Computed values

When Ga2GeO5 (110) (space group Pnnm, #58) is calculated with r²SCAN, the IP is 7.91 eV. We ran HSE06 on Ac3AlSe6 (space group Cmc21, #36) and found that its theoretical band-gap energy is 2.83 eV. We ran r²SCAN on Mg3Ru2O7 (space group Cmc21, #36) and found that its largest local moment is 1.09 Bohr magnetons, its saturation magnetization is 0.00 T and its FM stabilisation energy against the most favourable competing order is -2 meV per magnetic atom. We ran r²SCAN on the (112) surface of Zr5N2 (space group C2/c) (remark: on (112), next to Zr) and found that its r²SCAN co-adsorption energy of adjacent H2O fragments is -3.43 eV. When magnesium bismuthate (110) (space group P42/mnm, #136) is calculated with r²SCAN, the surface formation energy is 1.05 J/m^2. We ran r2SCANh on CuInSiS4 (space group I-4, #82) and found that its atomic volume is 21.8 Å^3/atom. We ran r²SCAN on Ag2MgGeO4 (space group I-4) and found that its crystallographic density Dx is 5.70 g/cc, its decomposition energy (negative if stable) is 42 meV/atom and its E_coh is 4.32 eV/atom. When Ag13Ga2 (space group P-1, #2) is calculated with r²SCAN, the E_f is 0.00 eV/atom. When magnesium metastannate (11-20) (space group R3c, #161) (against: InP) is calculated with band alignment (HSE06, as a correction to r2SCAN), the barrier height for electron injection from InP (HSE06) is -0.68 eV, the HSE06 hole injection barrier from InP is 3.47 eV and the HSE06 limiting barrier height from InP at the most stable surface is -0.68 eV. We ran r2SCAN+rVV10 on Ba2Sb3 (space group P21/c, #14) and found that its total magnetic moment per atom is 0.00 μ_B/atom. When Cu32Cd15CrO64 (space group C2, #5) is calculated with r2SCAN+U (remark: the magnetic order is undecided), the largest local moment is 2.45 Bohr magnetons, the saturation magnetization is 0.03 T and the magnitude of the spin polarization at the Fermi level is 16 %. When Cu2NiO3 (space group Pmmn) is calculated with r²SCAN, the total magnetic moment per atom is 0.00 μ_B/atom.